DFT results

DyGaO3 (dysprosium orthogallate) (Pnma) / DFT-r2SCAN / density: 8.48 g/cm3 / energy above the convex hull of competing phases: 25 meV/atom
CaCu5Al7 (Imm2) / DFT-r2SCAN / E_ads(Cl) from r2SCAN: -1.76 eV
BaSi5PN9 (Cm) / DFT-r2SCAN / formation enthalpy: -1.2 eV per atom
CaV3O7 (Pnma) / r2SCAN+U (remark: the magnetic order is undecided) / maximum atomic magnetic moment μ_max: 0.71 Bohr magnetons / J_s: 0.00 T / lowest energy among non-FM spin configurations, referenced to FM: -1 meV per magnetic atom
Sr2La2Mg2TaSbO12 (R3), (0001) slab / DFT-r2SCAN (remark: may be polar) / surface formation energy: 1.4 J/m²
TaPd3 (Pmmn), (001) slab / DFT-r2SCAN / surface formation energy: 2.0 J/m²
Lu17Al15O48 (P-1) / DFT-r2SCAN / energy above the convex hull of competing phases: 31 meV/atom
La2ThScNi4 (Pm) / DFT-r2SCAN / formation enthalpy: -0.4 eV per atom
Zr36Au17C18P (P-6m2) / DFT-PBEsol / average volume per atom: 16 Å3/atom
Y3Si2 (P4/mbm), N_i defect / DFT-r2SCAN / N–host binding energy for a single guest atom: 3.13 eV / volume occupied by a single inserted N atom: 2.2 Å3 / change in total magnetic moment of the cell on adding one N atom: -0.97 Bohr magnetons
Zn2O(CN2) (P-4m2) / DFT-r2SCAN / density: 4.16 g/cm3 / energy above the convex hull of competing phases: 16 meV/atom / cohesive energy per atom: 4.46 eV per atom
h-scandium nitride (P63/mmc) / DFT-r2SCAN / density: 3.66 g/cm3 / cohesive energy per atom: 6.47 eV per atom; vs observed: ScN (cubic, Fm-3m): density = 4.21 g/cm³ (theoretical density); ScN (rock-salt, Fm-3m): cohesive energy = 6.7 eV per atom
Ni3Pt8Cu (P-3m1), (0001) slab / DFT-r2SCAN / E_ads(F) from r2SCAN: 0.85 eV
Ti16N17 (P-1), (100) slab / r2SCAN+rVV10 / surface formation energy: 2.1 J/m²
Ni5BeGe3 (P63/mcm) / DFT-r2SCAN / density: 8.48 g/cm3 / energy above the convex hull of competing phases: 114 meV/atom / cohesive energy per atom: 4.50 eV per atom / D(E_F): 0.32 per eV per atom
Ni4Zn3Si2 (P4/mmm) / DFT-r2SCAN / density: 7.46 g/cm3 / energy above the convex hull of competing phases: 93 meV/atom / cohesive energy per atom: 3.90 eV per atom / D(E_F): 0.32 per eV per atom
Sr2Pd2Sb (Immm) / DFT-r2SCAN / modulus of rigidity: 27 GPa / modulus of elasticity in tension: 72 GPa
Sc6Hf7Ti3AsTe31 (P3m1) / DFT-r2SCAN / modulus of rigidity: 13 GPa / modulus of elasticity in tension: 33 GPa
Ba4O(O2)3 (P4mm), (110) slab / DFT-r2SCAN / surface formation energy: 0.7 J/m²
BaCuAl3Si3O12 (P-3) / DFT-r2SCAN / magnetization M: 0.0 μB per atom
Cu9O8(O2) (P-1) / r2SCAN+U+rVV10 / formation enthalpy: -0.7 eV per atom
Li6CdGe3Te2Se4S4 (Pc) / DFT-HSE06 / calculated smallest direct band-gap energy E_g,dir: 2.85 eV / calculated E_gap with SO coupling: 2.73 eV
MgGa2Se4 (magnesium gallium selenide) (Pbam) / r2SCAN+rVV10 / formation enthalpy: -0.9 eV per atom
ZrRuB (P-62m), (11-21) surface / DFT-r2SCAN / surface formation energy: 2.7 J/m²